Simulation summary

YSbCu2Te4 (space group P2/m) / WC (remark: doubtful: it includes the strain energy of another functional's geometry) / ΔEf: -0.37 eV per atom
WZr2Si2 (space group P4/mbm) / vdW-DF / ΔEf: -0.63 eV per atom
SbBTe (space group R-3m) / r2SCAN+rVV10 / ΔEf: 0.56 eV per atom
AuRuTi4 (space group P4/mmm) / vdW-DF-cx (remark: doubtful: it includes the strain energy of another functional's geometry) / ΔEf: -0.44 eV per atom
Ni3Ba (space group R-3m) / AM05 (remark: doubtful: it includes the strain energy of another functional's geometry) / ΔEf: 0.09 eV per atom
CuAg (space group P21/m) / r²SCAN / ΔEf: 0.10 eV per atom
Ru7Rh (space group Fm-3m) / r²SCAN / ΔEf: 0.10 eV per atom
In2Cu2NiAgZr2 (space group P-4m2) / AM05 (remark: doubtful: it includes the strain energy of another functional's geometry) / ΔEf: -0.29 eV per atom